DFT results

## HfWO<sub>4</sub> in Cmmm, No. 65
r2SCAN+U and HSE06 results
highest LO frequency of the IR-active modes: 746 cm^-1

## Rb2CrO4 in Pnma, electrons
r2SCAN with spin–orbit coupling results
remark: The electrons are so heavy that they may hop rather than move in bands, which the calculation assumes
S at carrier concentration 1e+18 cm⁻³ and T = 900 K: -839 uV/K
S at carrier concentration 1e+19 cm⁻³ and T = 900 K: -641 uV/K
S at carrier concentration 1e+20 cm⁻³ and T = 900 K: -442 uV/K
S at carrier concentration 1e+21 cm⁻³ and T = 900 K: -242 uV/K

## Ca2SnO4 in Cmce, electrons
HSE06 with spin–orbit coupling results
largest ratio of power factor to scattering time at 300 K: 2.7 ×10¹⁰ W/(m K² s)
largest ratio of power factor to scattering time at 600 K: 7.5 ×10¹⁰ W/(m K² s)
largest ratio of power factor to scattering time at 900 K: 13 ×10¹⁰ W/(m K² s)

## LaPS in Pnma, No. 62, electrons in the conduction band
HSE06 with spin–orbit coupling results
S at carrier concentration 1e+18 cm⁻³ and T = 300 K: -352 uV/K
S at carrier concentration 1e+19 cm⁻³ and T = 300 K: -168 uV/K
S at carrier concentration 1e+20 cm⁻³ and T = 300 K: -44 uV/K